Computed values

Within LDA, WMoN2 (tungsten molybdenum nitride) in Pmm2 is found to have a lattice constant a of 2.835 Å, a lattice constant b of 2.837 Å, a lattice constant c of 4.919 Å, a density of 12.92 g/cm³ and a mean distance to the nearest neighbour of 2.153 Å.
intermetallic TaNbCo4 in P-6m2 ((0001) biaxial strain, ε = +1.2%) was studied in PBEsol, where its lattice constant a equals 4.764 Å, its lattice constant c equals 7.567 Å, its density equals 11.38 g/cm³, its mean distance to the nearest neighbour equals 2.476 Å, its longest distance from Ta to its first shell of neighbours equals 2.913 Å and its strain normal to the (0001) plane equals -0.911 %.
ScInGa2O6 (scandium indium gallium oxide) in R3 ((0001) biaxial strain, ε = -1.5%) was studied in PBE, where its lattice constant a equals 5.174 Å, its lattice constant c equals 14.40 Å, its density equals 5.898 g/cm³, its mean distance to the nearest neighbour equals 1.986 Å, its shortest distance from Sc to its first shell of neighbours equals 2.050 Å and its longest distance from Sc to its first shell of neighbours equals 2.218 Å.
Within rVV10, WMo3O12 in Pm (+1% uniaxial strain along [100]) is found to have a lattice constant a of 3.946 Å, a lattice constant b of 3.724 Å, a lattice constant c of 14.09 Å, a density of 5.322 g/cm³, a mean distance to the nearest neighbour of 1.783 Å and a shortest distance from O to its first shell of neighbours of 1.689 Å.
Within PBE+D3(BJ), Cl3In4P3 in P-1 is found to have a lattice constant a of 4.147 Å, a lattice constant b of 6.803 Å, a lattice constant c of 8.720 Å, a density of 4.457 g/cm³, a mean distance to the nearest neighbour of 2.545 Å and a shortest distance from Cl to its first shell of neighbours of 2.619 Å.
Rb4TiPtBr12 (rubidium titanium platinum bromide) in P-3m1 ((0001) biaxial strain, ε = +1.6%) was studied in PBEsol, where its lattice constant a equals 7.375 Å, its lattice constant c equals 12.60 Å, its density equals 4.318 g/cm³, its mean distance to the nearest neighbour equals 2.725 Å, its shortest distance from Br to its first shell of neighbours equals 2.475 Å and its longest distance from Br to its first shell of neighbours equals 2.506 Å.
Within PBE+D3(BJ), NbWMo2S8 (niobium tungsten molybdenum sulfide) in P3m1 is found to have a lattice constant a of 3.187 Å, a lattice constant c of 24.03 Å, a density of 5.697 g/cm³ and a mean distance to the nearest neighbour of 2.417 Å.
Within PBE, Ir2Co2P (iridium cobalt phosphide) in Ccc2 is found to have a lattice constant a of 6.762 Å, a lattice constant b of 7.016 Å and a lattice constant c of 5.450 Å.
LaYTi2O6 (lanthanum yttrium titanium oxide) in Fm-3m was studied in PBEsol, where its lattice constant a equals 7.752 Å, its density equals 5.981 g/cm³ and its mean distance to the nearest neighbour equals 2.099 Å.
Within PBEsol, TiCoSi in P-62m is found to have a lattice constant a of 5.964 Å, a lattice constant c of 3.687 Å, a density of 5.917 g/cm³, a mean distance to the nearest neighbour of 2.393 Å, a shortest distance from Co to its first shell of neighbours of 2.308 Å and a longest distance from Co to its first shell of neighbours of 2.908 Å.
PtS3SeSn in P3m1 ((0001) biaxial strain, ε = -2.4%) was studied in PBE+D3(BJ), where its lattice constant a equals 3.560 Å, its lattice constant c equals 11.32 Å, its density equals 6.534 g/cm³, its mean distance to the nearest neighbour equals 2.491 Å, its shortest distance from S to its first shell of neighbours equals 2.390 Å and its longest distance from S to its first shell of neighbours equals 2.559 Å.
MoN3P in Amm2 was studied in PBEsol, where its lattice constant a equals 2.746 Å, its lattice constant b equals 5.319 Å, its lattice constant c equals 9.049 Å, its density equals 4.245 g/cm³ and its mean distance to the nearest neighbour equals 1.707 Å.
Mo2S2SeTe in P3m1 was studied in PBE+D3(BJ), where its lattice constant a equals 3.261 Å, its lattice constant c equals 12.63 Å, its density equals 6.603 g/cm³ and its mean distance to the nearest neighbour equals 2.500 Å.
Within PBE, Sr2RuTiO6 (strontium ruthenium titanium oxide) in P4/mmm is found to have a lattice constant a of 3.931 Å, a lattice constant c of 7.948 Å, a density of 5.680 g/cm³, a mean distance to the nearest neighbour of 2.123 Å, a shortest distance from Sr to its first shell of neighbours of 2.768 Å and a longest distance from Sr to its first shell of neighbours of 2.823 Å.
zinc-blende ZnS in F-43m (-1% biaxial strain in the (111) plane) was studied in PBE, where its lattice constant a equals 5.420 Å, its density equals 4.066 g/cm³, its mean distance to the nearest neighbour equals 2.344 Å, its shortest distance from S to its first shell of neighbours equals 2.344 Å, its longest distance from S to its first shell of neighbours equals 2.354 Å and its strain normal to the (111) plane equals 0.605 %. When unstrained ZnS (zincblende, F-43m) is measured, a = 5.409 Å (pure end member of linear composition fit). When unstrained ZnS (β, cubic, F-43m) is measured, the density is 4.102 g/cm³.
KSrFe4As4 (potassium strontium iron arsenide) in C2/m (uniaxial [001] strain of +0.5%) was studied in PBEsol (remark: doubtful), where its lattice constant a equals 12.80 Å.